Calculated properties

Task: estimate the r2SCAN result for Ti6ON2 (P-31m).
Answer: T<sub>c</sub> (μ* = 0.10) 1.9 K and T<sub>c</sub> (μ* = 0.16) 0.34 K

Q: What does r2SCAN give for the yttrium silicide Y<sub>5</sub>Si<sub>3</sub> (P6<sub>3</sub>/mcm, No. 193)?
A: The T<sub>c</sub> (μ* = 0.10) is 0.00 K and the T<sub>c</sub> (μ* = 0.16) is 0.00 K.

Task: estimate the r2SCAN result for PtAg<sub>3</sub> intermetallic (Pm-3m, No. 221).
Answer: T<sub>c</sub> (μ* = 0.10) 0.00 K and T<sub>c</sub> (μ* = 0.16) 0.00 K

Task: estimate the r2SCAN result for La<sub>4</sub>Pd<sub>3</sub>Ag intermetallic (Pmm2, No. 25).
Answer: T<sub>c</sub> (μ* = 0.10) 1.4 K and T<sub>c</sub> (μ* = 0.16) 0.49 K

Q: What does r2SCAN give for the hafnium nitride Hf<sub>3</sub>N (P6<sub>3</sub>22, No. 182)?
A: The T<sub>c</sub> (μ* = 0.10) is 0.00 K and the T<sub>c</sub> (μ* = 0.16) is 0.00 K.

Task: estimate the PBEsol with spin–orbit coupling result for the barium platinum silicide BaPtSi<sub>3</sub> (I4mm, No. 107).
Answer: T<sub>c</sub> (μ* = 0.10) 1.9 K and T<sub>c</sub> (μ* = 0.16) 0.41 K

Q: What does PBEsol with spin–orbit coupling give for SrAu<sub>3</sub>In<sub>3</sub> intermetallic (Pmmn, No. 59)?
A: The T<sub>c</sub> (μ* = 0.10) is 0.37 K and the T<sub>c</sub> (μ* = 0.16) is 0.00 K.

Task: estimate the PBEsol result for the scandium cobalt boride ScCoB<sub>4</sub> (Pbam, No. 55).
Answer: T<sub>c</sub> (μ* = 0.10) 0.87 K and T<sub>c</sub> (μ* = 0.16) 0.00 K